Simulation summary

compound; case; functional; remark; permittivity between fields of ±1 MV/cm (normal to the film); polarization induced by 1 MV/cm (normal to the film) [μC/cm²]; energy density stored at 1 MV/cm (normal to the film) [J/cm³]
CaZrO3 perovskite; epitaxial (110) film, in-plane biaxial strain of -2%, orthorhombic Pnma, pseudocubic a ≤ b, monodomain, 0 K, strain held fixed; DFT-PBEsol; not checked against measurements; 31.1; 2.66; 1.32